First-principles data

We ran PBEsol + defect scattering theory on off-center substitutional Ti at the Co site in CoSi2 (space group Fm-3m, cubic) (remark: not checked against measurements) and found that its residual resistivity increase per at.% of defects, dilute limit is 17.3 μΩ cm per at.%.